With GGA-PBEsol, we obtain for a (11-20) slab of WSiC2 (R3m, No. 160) (9.3 Å thick layer) a mean density of states in a window of roughly ±0.2 eV centred on EF of 0.410 states/eV per atom.
With GAM, we obtain for Ti3ZnCN (P-3m1, No. 164) a mean density of states in a window of roughly ±0.4 eV centred on EF of 0.505 states/eV per atom.
With DFT-LDA, we obtain for a (100) slab of ordered Hf0.5Ti0.5B2 (I-4m2, No. 119) (6.4 Å thick layer) an E_vac − EF of 4.8 eV.
Calculations on Hf4TaSb4 (I4/m, No. 87) with PET-MAD-S 1.6 (machine-learned potential) yield a C44 of 38.87 GPa, a highest phonon frequency at q = 0 for the cell used in the calculation of 177.3 cm-1, an excess enthalpy over a mechanical mixture of I4/m Hf5Sb4 and I4/m Ta5Sb4 of -57.81 meV atom⁻¹ and a Hill-averaged Poisson ratio of 0.237.